Simulation summary

1. C₁₄H₁₂CaN₂O₁₀ (space group No. 2): r2SCAN+rVV10 E_form -0.54 eV atom⁻¹
2. Rb₂SeI₂Br₄ (space group No. 87): r2SCAN+rVV10 E_form -0.96 eV atom⁻¹
3. LaZn10Al2 (space group Fmmm): r2SCAN E_form -0.20 eV atom⁻¹
4. IrCs₃H₆ (space group No. 225): r2SCAN E_form -0.44 eV atom⁻¹
5. Ca3LaSi8 (space group P-4m2): r2SCAN E_form -0.49 eV atom⁻¹
6. BiCu3Co4O12 (space group Im-3): r2SCAN+U E_form -1.02 eV atom⁻¹
7. Ag₃Mg₅ (space group No. 140): r2SCAN E_form -0.15 eV atom⁻¹
8. BiSn₂Y₆Te₃ (space group No. 12): r2SCAN+rVV10 E_form -1.33 eV atom⁻¹
9. CoNi12Al3 (space group P4/mmm): r2SCAN E_form -0.32 eV atom⁻¹
10. Sc5BSe4 (space group I4/m): r2SCAN E_form -1.63 eV atom⁻¹
11. GaPtCa (space group No. 62): r2SCAN E_form -0.99 eV atom⁻¹
12. Ca2PtIn (space group P4/mmm): r2SCAN E_form -0.74 eV atom⁻¹